{"formula": "Zn4Sr2Ba", "sg": "#71", "xc": "r2SCAN", "average Bader volume of Ba [Å³]": 29.4, "average Bader volume of Sr [Å³]": 25.1, "average Bader volume of Zn [Å³]": 32.8}
{"formula": "SnLa4Te3", "sg": "#139", "xc": "r2SCAN+rVV10", "average Bader volume of La [Å³]": 24.9, "average Bader volume of Sn [Å³]": 45.3, "average Bader volume of Te [Å³]": 42.9}
{"formula": "C20H40N4P2", "sg": "#2", "xc": "r2SCAN+rVV10", "average Bader volume of C [Å³]": 9.0, "average Bader volume of H [Å³]": 7.1, "average Bader volume of P [Å³]": 18.9, "average Bader volume of N [Å³]": 11.9}
{"formula": "struvite-type RbMgPO4·6H2O", "xc": "r2SCAN+rVV10", "average Bader volume of Rb [Å³]": 28.5, "average Bader volume of Mg [Å³]": 4.6, "average Bader volume of H [Å³]": 1.5, "average Bader volume of P [Å³]": 2.8, "average Bader volume of O [Å³]": 17.5}
{"formula": "Bi2CaO4", "sg": "#12", "xc": "r2SCAN+rVV10", "average Bader volume of Ca [Å³]": 11.8, "average Bader volume of Bi [Å³]": 22.5, "average Bader volume of O [Å³]": 15.3}
{"formula": "Hg2CuTeO6", "sg": "#12", "xc": "r2SCAN+U", "average Bader volume of Cu [Å³]": 10.0, "average Bader volume of Hg [Å³]": 17.4, "average Bader volume of Te [Å³]": 8.6, "average Bader volume of O [Å³]": 11.7}
{"formula": "MnY2Se4", "sg": "#227", "xc": "r2SCAN+rVV10", "average Bader volume of Y [Å³]": 15.0, "average Bader volume of Mn [Å³]": 16.1, "average Bader volume of Se [Å³]": 36.4}
{"formula": "Na3PrB2O6", "sg": "#14", "xc": "r2SCAN", "average Bader volume of Na [Å³]": 8.7, "average Bader volume of Pr [Å³]": 16.6, "average Bader volume of B [Å³]": 1.8, "average Bader volume of O [Å³]": 17.1}
{"formula": "CuTeSe2", "sg": "Cm", "xc": "r2SCAN+rVV10", "average Bader volume of Cu [Å³]": 14.5, "average Bader volume of Te [Å³]": 30.9, "average Bader volume of Se [Å³]": 27.7}
{"formula": "Th2PuS3", "sg": "C2/m", "xc": "r2SCAN", "average Bader volume of Th [Å³]": 22.9, "average Bader volume of Pu [Å³]": 21.0, "average Bader volume of S [Å³]": 23.9}
{"formula": "InRh2La", "sg": "#194", "xc": "r2SCAN", "average Bader volume of La [Å³]": 20.9, "average Bader volume of Rh [Å³]": 21.2, "average Bader volume of In [Å³]": 19.8}
{"formula": "MnMo3Zr2", "sg": "#166", "xc": "r2SCAN", "average Bader volume of Zr [Å³]": 15.1, "average Bader volume of Mo [Å³]": 20.2, "average Bader volume of Mn [Å³]": 15.5}
{"formula": "Mg13Al14", "sg": "Im-3m", "xc": "r2SCAN", "average Bader volume of Mg [Å³]": 7.5, "average Bader volume of Al [Å³]": 26.6}
{"formula": "C36H22F10", "sg": "#2", "xc": "r2SCAN+rVV10", "average Bader volume of C [Å³]": 10.1, "average Bader volume of H [Å³]": 6.8, "average Bader volume of F [Å³]": 14.6}
{"formula": "Ti12SnSb3", "sg": "Pmmm", "xc": "r2SCAN", "average Bader volume of Ti [Å³]": 14.3, "average Bader volume of Sn [Å³]": 28.5, "average Bader volume of Sb [Å³]": 29.0}
{"formula": "Ba6Ge5N2", "sg": "#59", "xc": "r2SCAN", "average Bader volume of Ba [Å³]": 29.9, "average Bader volume of Ge [Å³]": 33.1, "average Bader volume of N [Å³]": 18.8}
{"formula": "Ru2Nb3Ta", "sg": "#65", "xc": "r2SCAN", "average Bader volume of Ta [Å³]": 16.9, "average Bader volume of Nb [Å³]": 14.4, "average Bader volume of Ru [Å³]": 19.2}
{"formula": "Pd4Zr3Sc", "sg": "#139", "xc": "r2SCAN", "average Bader volume of Sc [Å³]": 10.4, "average Bader volume of Zr [Å³]": 15.0, "average Bader volume of Pd [Å³]": 23.0}
{"formula": "Pd10CaBa", "sg": "#47", "xc": "r2SCAN", "average Bader volume of Ba [Å³]": 23.3, "average Bader volume of Ca [Å³]": 13.8, "average Bader volume of Pd [Å³]": 18.6}
{"formula": "TlRb2TeSe", "sg": "#11", "xc": "r2SCAN+rVV10", "average Bader volume of Rb [Å³]": 30.2, "average Bader volume of Tl [Å³]": 30.6, "average Bader volume of Te [Å³]": 52.9, "average Bader volume of Se [Å³]": 46.7}
{"formula": "MoWS4", "sg": "#164", "xc": "r2SCAN+rVV10", "average Bader volume of W [Å³]": 12.7, "average Bader volume of Mo [Å³]": 12.4, "average Bader volume of S [Å³]": 20.9}
{"formula": "LaTe2", "sg": "P4/nmm", "xc": "r2SCAN+rVV10", "average Bader volume of La [Å³]": 22.6, "average Bader volume of Te [Å³]": 36.4}
{"formula": "orthorhombic GaLaO3", "xc": "r2SCAN", "average Bader volume of La [Å³]": 17.2, "average Bader volume of Ga [Å³]": 6.7, "average Bader volume of O [Å³]": 11.7}
{"formula": "C12H14CdN4O7S", "sg": "Cc", "xc": "r2SCAN+rVV10", "average Bader volume of Cd [Å³]": 14.9, "average Bader volume of C [Å³]": 10.3, "average Bader volume of O [Å³]": 16.0, "average Bader volume of N [Å³]": 9.7, "average Bader volume of H [Å³]": 5.6, "average Bader volume of S [Å³]": 23.2}
{"formula": "Mg8RuGa2", "sg": "C2/m", "xc": "r2SCAN", "average Bader volume of Mg [Å³]": 7.8, "average Bader volume of Ru [Å³]": 60.9, "average Bader volume of Ga [Å³]": 45.2}
{"formula": "As8Te3", "sg": "#166", "xc": "r2SCAN+rVV10", "average Bader volume of As [Å³]": 22.2, "average Bader volume of Te [Å³]": 30.4}
{"formula": "Rb2TlTaO4", "sg": "I-4", "xc": "r2SCAN", "average Bader volume of Rb [Å³]": 27.6, "average Bader volume of Tl [Å³]": 31.1, "average Bader volume of Ta [Å³]": 12.4, "average Bader volume of O [Å³]": 19.7}
{"formula": "PtPd3Sr2Sb4", "sg": "#115", "xc": "r2SCAN", "average Bader volume of Sr [Å³]": 19.5, "average Bader volume of Pd [Å³]": 22.5, "average Bader volume of Pt [Å³]": 25.4, "average Bader volume of Sb [Å³]": 25.6}
{"formula": "La3CSb", "sg": "#221", "xc": "r2SCAN+rVV10", "average Bader volume of La [Å³]": 24.7, "average Bader volume of C [Å³]": 17.1, "average Bader volume of Sb [Å³]": 46.7}
{"formula": "Pd6MnCa", "sg": "#123", "xc": "r2SCAN", "average Bader volume of Ca [Å³]": 11.3, "average Bader volume of Mn [Å³]": 10.9, "average Bader volume of Pd [Å³]": 17.6}
{"formula": "TmPdSn", "sg": "Pnma", "xc": "r2SCAN", "average Bader volume of Tm [Å³]": 16.3, "average Bader volume of Pd [Å³]": 23.4, "average Bader volume of Sn [Å³]": 24.2}
{"formula": "FeAg2Rb3F9", "sg": "#164", "xc": "r2SCAN+U", "average Bader volume of Rb [Å³]": 24.7, "average Bader volume of Ag [Å³]": 16.1, "average Bader volume of Fe [Å³]": 7.2, "average Bader volume of F [Å³]": 14.6}